First-principles data

Compound & Theory & Remark & Result \\
\hline
single Ti atom adsorbed on Au(100) & transition-state theory on PBEsol with r2SCAN+rVV10's prefactor & the same calculation in r2SCAN+rVV10 missed its lab check on barriers; the adatom is metastable, as it's lower once it enters or rearranges the surface; functionals disagree on its spin; the prefactor is assumed, and may be tenfold off & exchange rate per path with a surface atom at 25 °C 6.1e+10 s⁻¹; exchange rate per path with a surface atom at 100 °C 1.5e+11 s⁻¹ \\
single Au atom adsorbed on Ag(100) & transition-state theory on RPBE with r2SCAN+rVV10's prefactor & the same calculation in r2SCAN+rVV10 missed its lab check on barriers; the prefactor is assumed, and may be tenfold off & exchange rate per path with a surface atom at 25 °C 39000 s⁻¹; exchange rate per path with a surface atom at 100 °C 1.4e+06 s⁻¹; exchange rate per path with a surface atom at 250 °C 8.2e+07 s⁻¹; exchange rate per path with a surface atom at 400 °C 7.8e+08 s⁻¹ \\
a single W adatom on Pt(111) under 1.5% of biaxial compression & transition-state theory on r2SCAN+rVV10 & not checked against measurements; the program warned about an electronic state; the prefactor is assumed, and may be tenfold off & exchange rate per path with a surface atom at 25 °C 0.0040 s⁻¹; exchange rate per path with a surface atom at 100 °C 4.2 s⁻¹; exchange rate per path with a surface atom at 250 °C 12000 s⁻¹; exchange rate per path with a surface atom at 400 °C 960000 s⁻¹ \\
single Zr atom adsorbed on Rh(110) & transition-state theory on RPBE with PBEsol's prefactor & the same calculation in r2SCAN+rVV10 missed its lab check on barriers; the adatom is metastable, as it's lower once it enters or rearranges the surface; the prefactor is assumed, and may be tenfold off & exchange rate per path with a surface atom at 25 °C 1.9e+06 s⁻¹; exchange rate per path with a surface atom at 100 °C 2.9e+07 s⁻¹; exchange rate per path with a surface atom at 250 °C 6.4e+08 s⁻¹; exchange rate per path with a surface atom at 400 °C 3.6e+09 s⁻¹ \\
single Zr atom adsorbed on W(211) & transition-state theory on PBEsol & the same calculation in r2SCAN+rVV10 missed its lab check on barriers; the prefactor is assumed, and may be tenfold off & exchange rate per path with a surface atom at 25 °C 1.1e-25 s⁻¹; exchange rate per path with a surface atom at 100 °C 3.6e-18 s⁻¹; exchange rate per path with a surface atom at 250 °C 1.3e-09 s⁻¹; exchange rate per path with a surface atom at 400 °C 7.3e-05 s⁻¹ \\
a single W adatom on Cu(111) with In in a quarter of its top layer & transition-state theory on r2SCAN+rVV10 & not checked against measurements; the adatom is metastable, as it's lower once it enters or rearranges the surface; functionals disagree on its spin; the added element's arrangement is assumed; the prefactor is assumed, and may be tenfold off & exchange rate per path with a surface atom at 25 °C 0.030 s⁻¹; exchange rate per path with a surface atom at 100 °C 18 s⁻¹; exchange rate per path with a surface atom at 250 °C 25000 s⁻¹; exchange rate per path with a surface atom at 400 °C 1.4e+06 s⁻¹ \\
a single Al adatom on Al(111) with Ga in a quarter of its top layer & transition-state theory on PBEsol with r2SCAN+rVV10's prefactor & not checked against measurements; the added element's arrangement is assumed; the prefactor is assumed, and may be tenfold off & exchange rate per path with a surface atom at 25 °C 460000 s⁻¹; exchange rate per path with a surface atom at 100 °C 1.1e+07 s⁻¹; exchange rate per path with a surface atom at 250 °C 3.9e+08 s⁻¹; exchange rate per path with a surface atom at 400 °C 2.9e+09 s⁻¹ \\
single Hf atom adsorbed on Mo(100) & transition-state theory on RPBE with PBEsol's prefactor & the same calculation in r2SCAN+rVV10 missed its lab check on barriers; probably depends on the cell's size; the prefactor is assumed, and may be tenfold off & exchange rate per path with a surface atom at 25 °C 1.9e-13 s⁻¹; exchange rate per path with a surface atom at 100 °C 2.1e-08 s⁻¹; exchange rate per path with a surface atom at 250 °C 0.012 s⁻¹; exchange rate per path with a surface atom at 400 °C 18 s⁻¹ \\
a single Pt adatom on Pd(100) & transition-state theory on PBEsol & the same calculation in r2SCAN+rVV10 missed its lab check on barriers; the prefactor is assumed, and may be tenfold off & exchange rate per path with a surface atom at 25 °C 8.2 s⁻¹; exchange rate per path with a surface atom at 100 °C 1600 s⁻¹; exchange rate per path with a surface atom at 250 °C 680000 s⁻¹; exchange rate per path with a surface atom at 400 °C 1.9e+07 s⁻¹ \\